| Compound | Space group | Method | Result |
|---|---|---|---|
| Y4CuBi | P21/m | r²SCAN | copper electric field gradient (V_zz) 4.90 ×10²¹ V/m²; (V_xx − V_yy)/V_zz at the Cu site 0.54; magnitude of the Cu quadrupole coupling constant 26.1 MHz; highest ν_NQR(Cu) 13.6 MHz; bismuth electric field gradient (V_zz) -22.2 ×10²¹ V/m²; (V_xx − V_yy)/V_zz at the Bi site 0.25 |
| rhombohedral KBa3TaO6 | R-3c, rhombohedral | r²SCAN | potassium electric field gradient (V_zz) -7.42 ×10²¹ V/m²; (V_xx − V_yy)/V_zz at the K site 0.00; magnitude of the K quadrupole coupling constant 10.8 MHz; highest ν_NQR(K) 5.41 MHz; barium electric field gradient (V_zz) -16.8 ×10²¹ V/m²; (V_xx − V_yy)/V_zz at the Ba site 0.02 |
| tetragonal Cs3Sr2Br7 | I4/mmm, tetragonal | r2SCAN+rVV10 | strontium electric field gradient (V_zz) -0.93 ×10²¹ V/m²; (V_xx − V_yy)/V_zz at the Sr site 0.00; magnitude of the Sr quadrupole coupling constant 6.89 MHz; highest ν_NQR(Sr) 1.15 MHz |
| TmOs2Si2 | I4/mmm | r²SCAN | silicon electric field gradient (V_zz) 1.25 ×10²¹ V/m²; (V_xx − V_yy)/V_zz at the Si site 0.00 |